First-principles data

* gas-phase dissociation MoO(NMe2) → MoO + NMe2: CCSD(T)//ωB97X-D3(BJ) (remark: not checked against measurements; some of this molecule's thresholds have a large triples correction) bond dissociation energy at 0 K 3.74 eV
* the gas-phase dissociation TaF(NH2) → Ta(NH2) + F: CCSD(T)//ωB97X-D3(BJ) (remark: not checked against measurements; a ground state's spin is unsure) bond dissociation energy at 0 K 6.52 eV
* gas-phase dissociation SnH3Me → SnH2Me + H: r2SCAN-D4//ωB97X-D3(BJ) (remark: not checked against measurements) bond dissociation energy at 0 K 3.12 eV
* gas-phase dissociation SiMe(OH)2 → SiMe(OH) + OH: B2GP-PLYP-D3(BJ)//ωB97X-D3(BJ) (remark: not checked against measurements) bond dissociation energy at 0 K 3.95 eV